Calculated properties

RaPdO2 in Cmcm | r2SCAN meta-GGA | enthalpy of formation: -1.71 eV/atom
W12Lu5Cs11O49 in #160 | r2SCAN meta-GGA | enthalpy of formation: -2.60 eV/atom